Q: What does DD-r2SCAN + one-dimensional multiphonon theory with HSE06 coupling give for Au on Ga's site in zinc-blende GaAs (space group F-43m) (net spin 1 μB at charge -1 and 0 μB at charge -2) (remark: other routes probably dominate; such values missed their lab check badly, and real capture can be far faster)?
A: The direct NMP electron capture cross section, 300 K, charge state -1 is 2e-22 cm².

Task: estimate the rev-vdW-DF2 result for the band of the umbrella of CH3 bonded to Si (3 modes per cell) at the reacting site after the step O-H* + SiMe3(NMe2) → O-SiMe3* + HNMe2 on hydroxylated α-Al2O3(1-102), with 4.1 terminal OH and 4.1 bridging OH per nm² (1.2 nm² cell) (remark: not checked against measurements; the product may have lower forms).
Answer: infrared intensity per cell for polarization perpendicular to the surface 12 km/mol

Task: estimate the PBEsol + harmonic transition-state theory on rescaled r2SCAN geometries and vibrations result for Ar migration by the interstitial mechanism in Ti2AlC (space group P63/mmc) (on the way Ar takes a site of Al and pushes that atom out, in the slowest direction, along [001]) (remark: not checked against measurements; one hop wasn't confirmed by a DFT saddle, so a barrier may be higher; a lower path may have been missed; most of the impurity would be trapped at vacancies, so a measured diffusivity would be lower).
Answer: log₁₀ D (D in m²/s) at 100 °C -82.8, log₁₀ D (D in m²/s) at 400 °C -48.2, log₁₀ D (D in m²/s) at 800 °C -32.2, apparent activation energy of the diffusion coefficient at 400 °C 5.74 eV and base-10 logarithm of the Arrhenius prefactor for diffusion in m²/s at 400 °C -5.2

Task: estimate the r2SCAN result for F-43m GaP containing 7.7×10²⁰ cm⁻³ of Te_P defects (3.12% of P sites) (neutral dopants on a regular lattice, r2SCAN cell of the dopant-free crystal, SOC off) (remark: not checked against measurements).
Answer: rigid-band E_F − E_CBM of the pure host at equal electron concentration 0.215 eV and D(E_F) for rigid bands of the pure host at matched electron density 6.6e+21 per eV per cm³

Task: estimate the r2SCAN+rVV10//rev-vdW-DF2 result for the reaction Ni(CH2CHCH)(Cp)* → Ni(Cp)* + CH2CHCH* on Ni/Si-terminated NiSi(010) (axes b < a < c) (remark: the same calculation in rev-vdW-DF2 missed its lab check; an adsorbate's ring lies on the surface, and has nearly left its metal).
Answer: E_TS − E_IS, with the adsorbed reactant as initial state 0.71 eV

Task: estimate the PBEsol result for an isolated Mg adatom on single-layer hexagonal BN (remark: the same calculation in r2SCAN+rVV10 missed its lab check on metal adatoms).
Answer: energy change on adsorbing an isolated atom on the surface (negative if bound) -0.066 eV

Task: estimate the optB88-vdW//rev-vdW-DF2 result for the reaction Ti(N(CH3)2)3(Cp)* → Ti(N(CH3)2)3* + (Cp)* on Si-terminated C54-TiSi2(111) precovered with 2.8 (Cp) per nm² (surface cell area 1.82 nm²) (remark: the same calculation in rev-vdW-DF2 missed its lab check on clean surfaces' barriers; it binds differently on the clean surface).
Answer: difference in gas-referenced transition-state energy between the covered and clean surfaces (covered − clean) 1.83 eV

Q: What does r2SCAN give for cleavage fracture on (101) planes in O2Zr (space group P42/nmc) (tetragonal crystal structure) (remark: this method missed its lab check; leaves out plastic flow and lattice trapping)?
A: The ideally brittle (Griffith) mode I toughness, minimised over crack front orientation is 0.67 MPa m^0.5 and the mode I critical stress intensity factor from the Griffith criterion, maximized over crack-front directions is 0.70 MPa m^0.5.

Task: estimate the LAK on r2SCAN geometries result for an O atom (bonded to 3 In and 1 Zn; 2.88 Å from the defect) at interstitial H (charge +1; as a hydroxyl; nearest metals Zn at 2.4 Å, In at 2.5 Å, In at 2.6 Å, In at 2.7 Å and Zn at 2.8 Å) in amorphous In-Zn oxide (In:Zn = 2:1) (remark: such values missed their lab check; a learned potential made the glass).
Answer: nuclear quadrupole coupling constant C_Q of ¹⁷O 2.13 MHz

Task: estimate the r2SCAN result for an O atom (bonded to 1 In and 2 Ga; 3.07 Å from the defect) at an O vacancy (charge +2; the missing O was bonded to 3 In and 1 Ga; nearest metals In at 2.0 Å, In at 2.1 Å, Ga at 2.3 Å, In at 2.5 Å and Ga at 3.3 Å) in a-In-Ga-O (cation ratio In:Ga = 1:1) (remark: not checked against measurements; a learned potential made the glass; without the cell's charged background, about 0.2 eV higher per unit of positive charge; with the core hole its sign may differ).
Answer: initial-state ΔBE(O 1s) vs. the O mean in the defect-free film -0.13 eV and initial-state chemical shift of the O 1s XPS binding energy from the same atom's defect-free value 0.36 eV

Task: estimate the r2SCAN result for vanadium (V, which isn't a vacancy) on Si's site in Si2N2O (space group Cmc21) (net spin 2 μB at charge -1 and 3 μB at charge -2) (remark: one charge would lose its carrier to a band; such energies were too low in their lab check).
Answer: vertical photoionisation energy for electron release from charge state -2 1.03 eV and vertical luminescence energy for valence-band hole capture, initial defect charge -2 4.60 eV

Q: What does r2SCAN with semicore states give for a Zn atom (bonded to 4 O at 1.94 to 2.21 Å) in amorphous In-Zn oxide (In:Zn = 1:5) (defect-free, quenched sample 4) (remark: such values missed their lab check; a learned potential made the glass; the sign means little, as η is near 1)?
A: The nuclear quadrupole coupling constant C_Q of ⁶⁷Zn is 14.2 MHz.

Task: estimate the PBEsol ΔSCF on HSE06 geometries result for a Si atom (bonded to 3 Si at 2.30 to 2.42 Å; 2.5 Å from the defect's centre; 2.3 Å into the Si from the interface) at a Si vacancy with added 2 H (charge -1; spin moment 1 μB; 3.4 Å into the Si from the interface) in a stack of (001)Si/SiO2 structure (model no. 3) (remark: atoms' shifts narrowly missed their lab check; one small model of the interface; the frozen core made Si's shifts 12% too large in test molecules).
Answer: initial-state part of the defect-induced Si 2p BE shift (same atom, with vs. without the defect) -0.53 eV and final-state component of the Si 2p CLS vs. the same atom in the defect-free cell -0.30 eV

Q: What does TASK on r2SCAN geometries give for MgZnO2:F (space group Pmc2₁) with F substituting 6.25% of O, [F_O] = 2.6×10²¹ cm⁻³ (ordered alloy, periodic array of neutral dopants, site beside 2 Mg and 2 Zn, at the undoped r2SCAN lattice, site symmetry m, no spin-orbit coupling) (remark: the same calculation in HSE06 missed its lab check; another form is close in energy, and other methods may prefer it)?
A: The calculated doped-minus-undoped band gap difference using the host-like band edges is -0.223 eV.

Q: What does HSE06 give for the (Sn_Si–F_O) defect complex in alpha-quartz O2Si (M_tot = 0 μ_B at q = +1, M_tot = 1 μ_B at q = 0, metastable state at q = +1) (remark: it has rearranged away from the named sites; such values missed their lab check)?
A: The Franck–Condon relaxation energy in charge state +1 after a vertical transition from charge state 0 is 1.84 eV, the S_HR in charge state +1, from the geometry of charge state 0 is 86, the energy of the effective phonon mode at charge +1, 1D configuration coordinate for the +1/0 transition is 18 meV, the Franck–Condon relaxation energy in charge state 0 after a vertical transition from charge state +1 is 2.02 eV, the S_HR in charge state 0, from the geometry of charge state +1 is 100 and the energy of the effective phonon mode at charge 0, 1D configuration coordinate for the +1/0 transition is 17 meV.

Task: estimate the r2SCAN+rVV10 result for HfO2 (polar orthorhombic Pca2₁) doped with Er on 6.25% of the cation sublattice and charge-balanced by vacancies on 1.56% of O sites ((001) film, +2% biaxial strain, one Hf30Er2O63 SQS, lowest-barrier unconstrained switching path found, 32 f.u.) (remark: not checked against measurements; the path passes a structure below both polar states; the saddle is unconfirmed; its saddle is one of uniform reversal).
Answer: barrier height for polarization switching 8.9 meV per formula unit

Task: estimate the PBEsol with a finer k-mesh on r2SCAN+rVV10 geometries result for a shorted FeCAP made of (001)-oriented Pca21 HfO2 and V(110) electrodes (8-cation-layer film, bcc-V strained to the film lattice, abrupt monodomain model, polarization referenced to the cubic fluorite phase) (remark: the same calculation in r2SCAN+rVV10 missed its lab check; includes any change in the interface's bonding).
Answer: change in electron Schottky barrier height on polarization reversal (P away from minus toward the electrode) 0.23 eV

Q: What does r2SCAN ΔSCF on r2SCAN+rVV10 geometries give for a C atom (bonded to 3 H and Si) of intact adsorbed SiMe3Cl on AlN (0001) face with adsorbed fluorine (F/top-layer Al atomic ratio = 0.75) (areal coverage of 1.00 per square nanometer) (remark: not checked against measurements; the slab has an unscreened polarization field; at best metastable, as a reacted form is lower; a bond of the surface opens)?
A: The shift of the carbon 1s binding energy from that of carbon bonded to 3 H and one Si in trimethylsilyl chloride vapour is 0.59 eV, the ΔE_IS(C 1s) relative to C bonded to 3 H and Si in gaseous SiMe3Cl is 1.55 eV and the final-state effect in the C 1s core-level binding energy shift with respect to C coordinated to 3 H and Si in gas-phase TMCS is -0.96 eV.

Q: What does LC-ωPBE-D3(BJ)/SMD//B3LYP-D4 give for the aqueous cleavage of the Si-Si bond of SiH2-SiH2 in the ring SiH2(SiH2)4 (a cluster model of amorphous silicon) by OH⁻ (3 further explicit waters, etchant at 1 mol/L, associative path) (remark: this method missed its lab check; the change with temperature is unreliable)?
A: The log10 of the Eyring rate constant per bond (s⁻¹) at 80 °C and 1 M etchant is 1.2.

Task: estimate the r2SCAN on HSE06 geometries result for the (N_O–F_O) defect complex in anatase O2Ti (space group I41/amd) (charge +1, spin 1/2, about Cs symmetry, nucleus: O with 3 Ti at 1.81 to 2.06 Å, 2.55 Å from the atom with the most spin) (remark: this charge is never the stable one; in a test radical the isotropic part was over 25% off the all-electron value).
Answer: Fermi contact hyperfine coupling a_iso of ¹⁷O -1.80 MHz and ¹⁷O anisotropic hfi parameter (A∥ − a)/2 -1.70 MHz

Task: estimate the r2SCAN result for an O atom (neighbours Zn at 1.94 Å (which has 3 O), Zn at 1.97 Å (4 O), Zn at 1.99 Å (3 O), Zn at 2.03 Å (4 O); 2.61 Å from the defect) at an O vacancy (charge 0; the missing O was bonded to 2 In and 2 Zn; nearest metals In at 1.7 Å, Zn at 1.7 Å, In at 2.4 Å, Zn at 2.7 Å and Zn at 3.1 Å) in amorphous InGaZnO_x (In/Ga/Zn molar ratio 5/1/6) (remark: such values missed their lab check; a learned potential made the glass).
Answer: nuclear quadrupole coupling constant C_Q of ¹⁷O -2.16 MHz and η (EFG) 0.71

Q: What does r2SCAN give for N on O's site in HfO2 (space group Pca21) (on the O site with 3 Hf neighbours at a mean 2.10 Å, net spin 1 μB at charge +4 and 0 μB at charge +3) (remark: it has rearranged away from the named sites; one charge is never the lowest (negative U); such values missed their lab check)?
A: The energy of the effective phonon mode at charge +4, 1D configuration coordinate for the +4/+3 transition is 32 meV, the Franck–Condon relaxation energy in charge state +3 after a vertical transition from charge state +4 is 1.32 eV, the S_HR in charge state +3, from the geometry of charge state +4 is 35, the energy of the effective phonon mode at charge +3, 1D configuration coordinate for the +4/+3 transition is 32 meV and the spectral width of the emission at T = 0 K (e⁻ capture, initial q = +4) is 0.57 eV.

Q: What does rev-vdW-DF2 give for the reaction MoF6* + Al* → MoF5* + AlF* on Mo(321) precovered with 5.4 Al per nm² (1.11 nm² cell) (remark: this method missed its lab check on clean surfaces' barriers; the clean surface's value is doubtful; further bonds break past the saddle)?
A: The difference in gas-referenced transition-state energy between the covered and clean surfaces (covered − clean) is 0.70 eV.

Task: estimate the LAK on r2SCAN geometries result for an O atom (bonded to 3 In and 1 Zn; 3.43 Å from the defect) at an O vacancy with one H 4.6 Å away (charge +1; as H on metal; the missing O was bonded to 1 In and 3 Zn; the metals nearest to the vacant site are Zn at 1.9 Å, Zn at 2.3 Å, In at 2.6 Å, Zn at 2.9 Å and Ga at 3.2 Å) in a-InGaZnO4 (cooling rate 270 K/ps) (remark: such values missed their lab check; a learned potential made the glass; includes a lasting rearrangement of the glass).
Answer: nuclear quadrupole coupling constant C_Q of ¹⁷O 2.81 MHz

Task: estimate the rev-vdW-DF2//r2SCAN+rVV10 result for the etch step (*Ge)(*GeF)GeF2 + HCl(g) → (*Ge)GeClF2 + *GeHF (HCl breaking the Ge-Ge chain bond; once the site has reacted with 1 F2) on F/Ge(110) at a coverage of one F on every top-layer Ge atom (1.36 nm² surface cell) (remark: not checked against measurements).
Answer: adsorption energy E_ads before reaction (negative = exothermic) -0.35 eV, reaction energy from separated reactants to product -0.22 eV and reaction energy E_rxn of product formation at the best site located, referenced to infinitely separated reactants -0.29 eV

Q: What does PBEsol on HSE06 geometries give for Ga on Si's site next to interstitial Mn in diamond cubic Si (space group Fd-3m) (charge 0, spin 2, about Cs symmetry, nucleus: Mn with 9 Si at 2.45 to 2.80 Å and 1 Ga at 2.49 Å, part of the defect and with the most spin) (remark: transition-metal guests' couplings missed their lab check; the orbital term is left out, and may be large)?
A: The ⁵⁵Mn Fermi contact parameter is -78.8 MHz and the ⁵⁵Mn anisotropic hyperfine coupling b (A∥ = a + 2b) is -8.47 MHz.

Task: estimate the r2SCAN result for F-43m SiGe containing 3.7×10²⁰ cm⁻³ of O_Ge defects (1.56% of Ge sites) (ordered alloy, periodic array of neutral dopants, at the undoped r2SCAN lattice, site symmetry mm2, no spin-orbit coupling) (remark: not checked against measurements).
Answer: conduction band velocity normalized to the undoped band's at the level one electron per dopant would reach (corrected for the dopant array's band folding) 0.99, spectral weight retained by the unfolded CB at the energy that one electron per dopant would fill it to 88 %, oxygen admixture in the conduction band at the level reached if each dopant gave one electron 1.1 % and pre-doping CB weight on the replaced atom at E_F for 1 e⁻ per dopant 0.8 %

Task: estimate the r2SCAN on r2SCAN+rVV10 geometries result for a C atom (in C2F2; bonded to C and F, and to Si of the surface) of reacted hexafluorobutadiene (split into C2F3 (on N and Si), C2F2 (on N and Si) and F (on Si)) on bare (0001)-oriented β-Si3N4 surface (areal coverage of 0.67 per square nanometer) (remark: the surface is metastable, as it has a lower form; other products may be lower).
Answer: Q_Bader of C (ground state) 0.12 e, QTAIM charge of C in the presence of the core hole, including the hole's charge -0.77 e and increase in the adsorbate's Bader electron population with the core hole (an overestimate of the charge transfer) 0.46

Q: What does r2SCAN-D4/SMD//B3LYP-D4 with 12 explicit outer waters give for the ligand substitution reaction [Ga(C3H4N2)2(H2O)4]³⁺ + C3H4N2 → [Ga(C3H4N2)3(H2O)3]³⁺ + H2O in water (ligand, in any protonation state: imidazole) (remark: the same calculation in ωB97M-V/SMD missed its lab check; the method's mean absolute error on like measurements is 2.9 log units)?
A: The log10 of the stability constant at 25 °C is 3.3.

Q: What does one-shot HSE06 on r2SCAN+rVV10 orbitals and geometries give for a free-standing (110) slab of tetragonal (P42/nmc) Hf0.5Zr0.5O2 with 2 cation layers (Miller indices w.r.t. a = 3.6, b = 3.6, c = 5.2 Å, alternating Hf/Zr planes, free in-plane lattice, areas normalized to the unrelaxed cut, clean) (remark: not checked against measurements; the film left that phase as it relaxed, and what it became depends on the search)?
A: The slab energy in excess of the bulk crystal divided by the total area of both surfaces is 0.570 J m⁻² and the ΔE vs. bulk monoclinic (P21/c) is 592.6 meV per cation.

Q: What does optB88-vdW//rev-vdW-DF2 give for the reaction Ru(CH3)Cp(CO)2* → Ru(CH2)Cp(CO)2* + H* on Ru(0001) precovered with 10.1 O per nm² (surface cell area 1.59 nm²) (remark: the same calculation in rev-vdW-DF2 missed its lab check on clean surfaces' barriers)?
A: The E_TS − E_IS, with the adsorbed reactant as initial state is 1.38 eV.

Task: estimate the r2SCAN with half a core hole result for an O atom (neighbours Ga at 1.83 Å (which has 4 O), Ga at 1.96 Å (6 O), In at 2.16 Å (6 O)) in a-In-Ga-O (cation ratio In:Ga = 2:1) (quenched, defect-free, sample ID 2, 1 eV broadening applied, energy calibrant: measured ZnO peak) (remark: not checked against measurements; a learned potential made the glass).
Answer: σ_peak (O K-edge absorption, 1st of 3 peaks) 1.27 Mb, maximum cross-section σ_max of O K-edge absorption peak 2 of 3 0.94 Mb and O K-edge XANES intensity at the top of peak 3 of 3 (as a cross section) 0.96 Mb